First-principles data

Compound  Symmetry  System  Theory  Remark  Result
Ga2GeTe4  #12  -  DFT (PBEsol)  -  formation energy -0.1 eV per atom
ZrS  P4/nmm  -  TM  doubtful  mean Fermi velocity 4.661 10⁵ m/s
TaSiP2  #38  -  DFT (PBEsol)  -  bulk modulus 147 GPa
SnSTe  #12  +1.6% biaxial strain parallel to (100), zero out-of-plane strain  rVV10  -  density of states within about 0.2 eV of the Fermi level 0.356 states/eV per atom; energy relative to the unstrained cell 4.588 meV/atom; mean in-plane stress, positive in tension 1.480 GPa